Calculated properties

formula	space group	system	functional	remark	result
Ge$_2$ZrSnO$_6$	R3m	-	PBEsol	-	volume 14 Å3/atom
VPtSSe3	P3m1	-	TPSS	-	total magnetic moment per atom 0.2 μ_B/atom
NiCoIn	P63/mmc	-	PBEsol	-	volume 14 Å3/atom
Fe$_4$PtNi$_3$	Cmmm	uniaxial strain ε = +2% along [010]	PBE	-	calculated bandgap 0.0 eV
PbSi$_2$C$_2$Sn	P3m1	-	LDA	doubtful	density of states N(E) averaged over approximately E$_F$ ± 0.4 eV 0.243 states/eV per atom
CdInAlO4	R3m	+1.5% biaxial strain in the (0001) plane, other dimensions held	PBEsol	doubtful	reciprocal of the direction-averaged inverse hole effective mass 2.870 m0
Y$_6$ScInN$_8$	P2/m	-	HSE06	-	calculated bandgap 1.5 eV
TaNbCN	P-6	-	vdW-DF2	-	density of states N(E) averaged over approximately E$_F$ ± 0.4 eV 0.418 states/eV per atom
YInGa$_4$Al$_2$N$_8$	Pm	-	GLLB-SC	-	m$_e$* 0.22 m0
HfZrO4	P-4m2	+2% uniaxial strain along [100]	WC	-	calculated lowest direct band-gap energy E$_{dir}$ 4.200 eV
Sn2Si	Imma	+1% uniaxial strain along [010], other dimensions held	GFN1-xTB (tight binding)	-	strain energy 0.879 meV atom⁻¹; σ$_{uniaxial}$ (tensile > 0) 0.988 GPa
In$_4$Se$_3$S	P3m1	-	SevenNet-l3i5+D3(BJ) (machine-learned potential)	-	incompressibility 30 GPa